DFT results

Formula & Space group & System & Method & Electron effective mass m* [mₑ] \\
\hline
Bi$_{2}$Se$_{2}$Te & No. 160 & free-standing 2D crystal, 2-layer slab & r²SCAN+D3(BJ) & 0.12 \\
Cd$_{2}$Pb$_{2}$S$_{3}$Te & No. 8 & - & GAM & 0.28 \\
HfTiSnS6 & #8 & - & rVV10 & 0.68 \\
HgCd$_{2}$SSe$_{2}$ & No. 156 & - & HISS & 0.10 \\